DFT results

| compound | symmetry | case | functional | remark | result |
|---|---|---|---|---|---|
| GaZnRh | C2/m | - | r2SCAN meta-GGA | - | shortest Zn–Zn distance 2.54 Å; nearest-neighbour Rh–Ga distance 2.57 Å |
| PdFe2Sc8 | C2/m | - | r2SCAN meta-GGA | - | electronic density of states at the Fermi level N(EF) 0.68 per eV per atom |
| Zn3Au2NiHf3 | P-62m | - | r2SCAN meta-GGA | - | ρλ along the worst axis 56.2 ×10⁻¹⁶ Ω m² |
| RuMgSr2O6 | R-3 | - | HSE06 hybrid DFT | - | calculated smallest direct band-gap energy Eg,dir 1.16 eV |
| Al2PtNiTi2 | P-6m2 | - | r2SCAN meta-GGA | - | relative change in magnetic moment per unit volumetric strain, (dM/M)/(dV/V) 1.99; K 154 GPa |
| InZnRh | P-62m | - | r2SCAN meta-GGA | - | average Rh Bader charge -0.90 e; average Zn Bader charge 0.30 e; average In Bader charge 0.60 e |
| Ga2Rh3La | P6/mmm | - | r2SCAN meta-GGA | metallic, and in good metals electrons carry most of the heat | Pugh ratio (K/G) 2.00; longitudinal sound velocity 5.23 km/s; transverse speed of sound 2.87 km/s; Debye-averaged speed of sound 3.20 km/s; ΘD 367 K; minimum lattice thermal conductivity 0.91 W/(m K) |
| AlGaZnTe2Se2 | P1 | - | r²SCAN+rVV10 shifted to the HSE06 gap | - | refractive index at 589 nm for light polarized at 23° to a 2.92; real part of the refractive index at 589 nm with the electric field 43° off the b axis 2.94; refractive index at 34° from [001] at a wavelength of 589 nm 3.02 |
| Al3PtLa2 | R-3m | - | r2SCAN meta-GGA | - | lanthanum 5d occupation number per atom 2.4; mean energy of the filled lanthanum 5d states measured from the Fermi level -2.33 eV; lanthanum 4f occupation number per atom 0.2; mean energy of the filled lanthanum 4f states measured from the Fermi level -1.60 eV; platinum 5d occupation number per atom 8.9; mean energy of the filled platinum 5d states measured from the Fermi level -3.48 eV |
| RuZrCa2O6 | P2_1/c | 99Ru Mössbauer spectrum | r2SCAN meta-GGA | - | isomer shift at Ru nuclei with respect to a metallic Ru absorber -0.26 mm/s; e²qQ for Ru 1.30 mm/s; EFG Vzz (Ru) 16.8 ×10²¹ V/m²; asymmetry parameter of the electric field gradient at Ru 0.36 |
| Ga4PtRh3 | I4/mmm | - | r2SCAN meta-GGA | - | plasma frequency 5.29 eV; square root of the mean-square Fermi velocity 5.16 ×10⁵ m/s; λ × ρ0 10.4 ×10⁻¹⁶ Ω m²; minimum plasma energy ħω_p 4.53 eV; max. plasma freq. 5.64 eV; product of bulk resistivity and mean free path (ρ0λ) along the optimal axis 8.59 ×10⁻¹⁶ Ω m² |
| Rh7ScCa2P3 | I-4m2 | - | r2SCAN meta-GGA | - | volume-normalised absorption cross-section of a small spherical particle in water over 400–700 nm 18 μm²/μm³; volume-normalised absorption cross-section of a small spherical particle in water over 700–1350 nm 4.9 μm²/μm³ |